Calculated properties

α-cristobalite SiO2(101) surface with 4.9 Si-CH3 groups per nm², etch step (*O)3Si(CH3) + HF(g) + HF(g) → (*O)3SiF + CH4(g) + HF(g) (HF replacing CH3, with a second HF as the proton's relay), 1.63 nm² surface cell | transition-state theory on HSE06-D3(BJ)//r2SCAN+rVV10 (remark: r2SCAN+rVV10 missed its lab check on barriers) | log base 10 of the per-second reaction rate constant of the adsorbed species at 25 °C -26.7 | log base 10 of the per-second reaction rate constant of the adsorbed species at 250 °C -10.4 | log base 10 of the per-second reaction rate constant of the adsorbed species at 600 °C -1.7